{"compound": "α-cristobalite SiO2(101) with 4.9 single silanols per nm²", "system": "band of the skeletal bend at CH bonded to two C and Hf (the lower in wavenumber of 2 such; 4 modes per cell) at the reacting site before the step O-Hf(C5H5)2Cl* + H2O → O-Hf(C5H5)2(OH)* + HCl (earlier: HfCp2Cl2 binds at O-H and loses Cl as HCl), 1.6 nm² cell", "method": "rev-vdW-DF2", "remark": "such values missed their lab check in r2SCAN+rVV10", "intensity-weighted centroid of the harmonic frequencies [cm^-1]": 604}
{"compound": "the reaction Rh(EtCp)(chd)* + H* → Rh(chd)* + EtCpH* on Rh(211)", "system": "EtCpH: 1-ethylcyclopentadiene, chd: 1,3-cyclohexadiene", "method": "optB88-vdW//rev-vdW-DF2", "remark": "this method puts whole depositions too far uphill; an adsorbate's ring lies on the surface, and has nearly left its metal", "reaction energy with each species adsorbed separately [eV]": -1.43}
{"compound": "rhombohedral LaAlO3", "system": "diffusion of interstitial palladium, path: the lowest for long-range travel, charge +2", "method": "r²SCAN", "remark": "rough, as the host's stress is far from linear; depends on the cell's size; not checked against measurements", "pressure derivative of the migration barrier, dE_m/dP [Å^3]": 4.8, "rate of change of the diffusion barrier with equibiaxial tensile strain in the (001) plane [meV/%]": -214, "(∂Em/∂ε)_min over orientations, uniaxial stress along [100], tension positive [meV/%]": -224, "max. dE_m/dε over orientations (uniaxial stress ∥ [100], tensile ε > 0) [meV/%]": 40}
{"compound": "Ru(0001)-(2×2) with 0.25 ML of O in hcp sites", "system": "C atom (bonded to 3 H and Si; one of 3 alike) of intact adsorbed SiMe3(OH), coverage 0.99 per nm²", "method": "r2SCAN ΔSCF on r2SCAN+rVV10 geometries", "remark": "not checked against measurements; the hole is probably overscreened in this small cell", "core-level C 1s binding-energy shift (relative to C bonded to 3 H and Si in gaseous SiMe3(OH), after adding the adsorbate-free surface's work function) [eV]": -0.63, "final-state (screening) part of the C 1s shift (relative to C bonded to 3 H and Si in gaseous SiMe3(OH), after adding the adsorbate-free surface's work function) [eV]": -1.69}
{"compound": "Si2CN4", "space_group": "Aea2, no. 41", "system": "point defect Ta_C", "method": "r²SCAN", "remark": "the spin is unsure", "on-site magnetic moment of Ta in the +2 charge state, integrated over the PAW sphere [μB]": -0.15, "on-site magnetic moment of Ta in the 0 charge state, integrated over the PAW sphere [μB]": 0.06, "on-site magnetic moment of Ta in the -2 charge state, integrated over the PAW sphere [μB]": 0.04}
{"compound": "gas-phase dissociative electron attachment e⁻ + BPhCl2 → BPhCl + Cl⁻", "method": "B2GP-PLYP-D3(BJ)//ωB97X-D3(BJ)", "remark": "not checked against measurements", "thermochemical onset at 0 K [eV]": 1.66}
{"compound": "rhombohedral Bi2Te3", "system": "point defect Gd_Bi", "method": "r2SCAN+rVV10 with HSE06 band edges", "remark": "this method missed its lab check", "only stable charge state q [e]": 0.00}
{"compound": "gaseous HfCl3(NMe2)", "system": "name: trichloro(dimethylamido)hafnium", "method": "binary-encounter-Bethe (BEB) theory on G0W0 levels//ωB97X-D3(BJ)", "remark": "not checked against measurements", "electron-impact TICS at 10 eV [Å²]": 0.0649, "electron-impact TICS at 12 eV [Å²]": 0.399, "electron-impact TICS at 15 eV [Å²]": 3.13, "electron-impact TICS at 20 eV [Å²]": 8.51, "electron-impact TICS at 30 eV [Å²]": 15.8, "electron-impact TICS at 50 eV [Å²]": 21.4}
{"compound": "amorphous GaZnO_x (Ga/Zn = 1/1)", "system": "O atom (bonded to 2 Ga and 1 Zn; 2.84 Å from the defect) at an O vacancy (charge 0; the missing O was bonded to 2 Ga and 1 Zn; nearest metals Ga at 1.5 Å, Ga at 1.7 Å, Zn at 2.5 Å, Ga at 3.5 Å and Ga at 3.8 Å)", "method": "LAK on r2SCAN geometries", "remark": "such values missed their lab check; a learned potential made the glass", "¹⁷O quadrupole coupling C_Q (eQV_zz/h) [MHz]": 4.77}
{"compound": "bixbyite In2O3", "system": "point defect Na_In, C2-symmetric In site, charge -2, no free-carrier scattering, 1e20 defects/cm³", "method": "r2SCAN + T-matrix and Boltzmann transport", "remark": "this method missed its lab check on dopants that give free carriers; the defect's scattering is probably a little low; the change in the bonds probably reaches beyond the atoms calculated", "mean defect-induced phonon scattering rate at 0.5 THz [ns⁻¹]": 0.026, "mean defect-induced phonon scattering rate at 1 THz [ns⁻¹]": 0.38, "mean defect-induced phonon scattering rate at 1.5 THz [ns⁻¹]": 1.8, "mean defect-induced phonon scattering rate at 2 THz [ns⁻¹]": 5.5, "mean defect-induced phonon scattering rate at 3 THz [ns⁻¹]": 25, "mean defect-induced phonon scattering rate at 4 THz [ns⁻¹]": 60}
{"compound": "amorphous InZnO_x (In/Zn = 1/5)", "system": "Zn atom (bonded to 4 O; 2.75 Å from the defect) at interstitial H (charge -1; as a hydroxyl; nearest metals Zn at 2.5 Å, Zn at 2.5 Å, Zn at 2.6 Å, Zn at 2.7 Å and In at 2.9 Å)", "method": "LAK on r2SCAN geometries", "remark": "such values missed their lab check; a learned potential made the glass; it may ionize in a larger cell; metals trap two of the electrons, and in HSE06 such forms are almost never as stable as charge +1; includes a lasting rearrangement of the glass", "⁶⁷Zn C_Q [MHz]": 11.8}
{"compound": "six-coordinated surface site of ScF3(100)", "system": "reaction Sc(Me2amd)* + 2 F* → Sc vacancy + ScF2(Me2amd)(g) (Me2amd = N,N'-dimethylacetamidinate) at a top Sc atom (originally bonded to 6 F), 1.62 nm² cell", "method": "r2SCAN+rVV10", "remark": "not checked against measurements; includes a rearrangement of the surface; the vacancy's form may be peculiar to r2SCAN+rVV10", "E_des of the etch product [eV]": 4.69}
{"compound": "reaction MoH2Cp2* → MoHCp2* + H* on Mo(110) precovered with 11.4 O per nm²", "system": "1.75 nm² cell", "method": "RPBE//rev-vdW-DF2", "remark": "an adsorbate's ring lies on the surface, and has nearly left its metal; the layer has a lower arrangement that the search missed; the barrier may be far too high, as the path may not begin at the reactant's lowest pose; the layer rearranges into a higher form than its reference, and a lower one may exist; only an estimate, as no saddle converged; the reactant is unbound in this method, so this means little", "intrinsic activation energy of the surface step, from the adsorbed reactant [eV]": 0.89}
{"compound": "C", "space_group": "Fd-3m, no. 227", "system": "C_i-H_i pair, net spin 0 μB at charge +1 and 1 μB at charge 0", "method": "HSE06", "trap level Et − Ev (+/0) [eV]": 1.09, "trap depth Ec − Et (+/0) [eV]": 4.20}
{"compound": "clean Si(111)(2×2), adatom–rest-atom model", "system": "C atom (bonded to 2 O and C, and to Si of the surface) of intact adsorbed acetic acid, coverage 0.65 per nm²", "method": "HSE06 ΔSCF on r2SCAN+rVV10 geometries", "remark": "the real surface's full reconstruction is left out; at best metastable, as a reacted form is lower; a bond of the surface opens", "EB(C 1s) (adsorbate-free surface E_vac = 0, calibrated to one experimental line) [eV]": 292.03}
{"compound": "4H-SiC(000-1) with hydrogen surface termination", "system": "reaction NH2(g) + H* → NH3(g) (abstraction by a radical) at a surface C atom, 0.98 nm² cell", "method": "RPBE//r2SCAN+rVV10", "remark": "not checked against measurements", "binding energy of the reactant to the surface (negative if bound) [eV]": 0.03, "energy of the separated products relative to the separated reactants [eV]": -0.51, "ΔE (separated reactants → adsorbed products, before desorption) [eV]": -0.52, "energy cost of releasing the product molecule from the surface into the gas phase [eV]": 0.01}
{"compound": "Pt(111) with subsurface interstitial O", "system": "the most weakly bound atom of an adsorbed layer of 4.2 O atoms/nm² (2 per cell), with the others left on the surface, most stable site up to 2.15 Å deep", "method": "rev-vdW-DF2", "smallest of the three oxygen vibration frequencies in the rigid-lattice approximation [cm^-1]": 407, "middle of the three vibrational frequencies of O (host atoms fixed) [cm^-1]": 560, "highest of the three vibrational frequencies of O (host atoms fixed) [cm^-1]": 598}
{"compound": "o-HfO2", "space_group": "Pca21, no. 29", "system": "N_O-N_O pair, charge +3, spin 1/2, on the O site with 3 Hf at a mean 2.10 Å and the O site with 4 Hf at a mean 2.18 Å, about C1 symmetry, nucleus: Hf with 6 O at 1.96 to 2.35 Å and 2 N at 2.21 to 2.70 Å, 2.7 Å from the atom with the most spin", "method": "PBEsol on HSE06 geometries", "remark": "the electron may be partly the host's own", "Voronoi spin population of the atom [electrons]": 0.034}
{"compound": "a shorted capacitor of polar (Pca21) HfO2 (001) between Ti-ended TiC(111) electrodes", "system": "8 cation planes thick, rock-salt TiC strained to fit the film, abrupt single-domain model, polarization counted from cubic fluorite, planes counted from the interface that the polarization points away from", "method": "r2SCAN+rVV10", "remark": "not checked against measurements; the film became distorted at an interface", "local cation–anion polar displacement normal to the interface at cation plane 2 [Å]": 0.26, "local cation–anion polar displacement normal to the interface at cation plane 3 [Å]": 0.27, "local cation–anion polar displacement normal to the interface at cation plane 4 [Å]": 0.27, "local cation–anion polar displacement normal to the interface at cation plane 5 [Å]": 0.27, "local cation–anion polar displacement normal to the interface at cation plane 6 [Å]": 0.27, "local cation–anion polar displacement normal to the interface at cation plane 7 [Å]": 0.18}
{"compound": "C out-diffusion at the Si/Ti-terminated TiSi(210) surface", "system": "axes b < c < a, 1.0 C atoms/nm², from its most stable site 2.15 to 4.3 Å deep to that up to 2.15 Å deep", "method": "BEEF-vdW + harmonic transition-state theory on rescaled rev-vdW-DF2 geometries and vibrations", "remark": "not checked against measurements", "lg(k/s⁻¹) at 200 °C": -2.1, "lg(k/s⁻¹) at 300 °C": 0.6, "lg(k/s⁻¹) at 400 °C": 2.4}
{"compound": "VSi2 (vanadium silicide)", "space_group": "P6222, no. 180", "system": "S at a vacancy trap on the V sublattice, S next to 6 Si and 1 V, including the vacancy's formation, S taken from H2S with release of H2, removed V referred to the pure element", "method": "PBEsol on rescaled r2SCAN geometries", "remark": "not checked against measurements", "solution energy without ZPE correction [eV]": 4.63, "ZPE-corrected solution energy (ZPE from r2SCAN) [eV]": 4.55}
{"compound": "TiB2 (titanium boride)", "space_group": "P6/mmm, no. 191", "system": "magnesium diffusion by exchange with a vacancy, on Ti's site, paired with a vacancy of Ti, rich limits set by the pure elements or spontaneous vacancies, ignoring other compounds", "method": "optB86b-vdW on r2SCAN geometries", "remark": "the same calculation in r2SCAN missed its lab check; may not be converged with the cell's size; diffusion in real samples may be far faster", "activation energy of diffusion with equilibrium vacancies, Ti-rich [eV]": 11.06, "activation energy of diffusion with equilibrium vacancies, B-rich [eV]": 7.77}
{"compound": "RuO2", "space_group": "P42/mnm", "system": "B migration by the interstitial mechanism, in the slowest direction, within the (001) plane", "method": "r2SCAN + harmonic transition-state theory", "remark": "not checked against measurements; run without spin, though r2SCAN would give the crystal moments", "common logarithm of the diffusion constant in m² s⁻¹ at 100 °C": -40.1, "common logarithm of the diffusion constant in m² s⁻¹ at 400 °C": -24.9, "common logarithm of the diffusion constant in m² s⁻¹ at 800 °C": -17.8, "Arrhenius activation energy Ea of diffusion at 400 °C [eV]": 2.53, "base-10 logarithm of the Arrhenius prefactor for diffusion in m²/s at 400 °C": -6.0}
{"compound": "Ge", "system": "P_Ge-v_Ge pair, at the measured lattice, charge -2, spin 1/2, about Cs symmetry, nucleus: P with 3 Ge at 2.38 Å, part of the defect, 3.62 Å from the atom with the most spin", "method": "PBEsol on HSE06 geometries", "remark": "probably depends on the cell's size; sensitive to the k-mesh", "Voronoi spin population of the atom [electrons]": 0.006}